With PBEsol on HSE06 geometries, we obtain for C on Si's site next to interstitial O in alpha-quartz SiO2 (space group P3221) (charge +1, spin 1/2, about C1 symmetry, nucleus: Si with 4 O at 1.60 to 1.61 Å, 3.51 Å from the atom with the most spin) (remark: the isotropic part lacks core polarization) a ²⁹Si isotropic hyperfine coupling constant of 0.39 MHz and a ²⁹Si dipolar hyperfine coupling T (A∥ = a$_{iso}$ + 2T) of -0.31 MHz.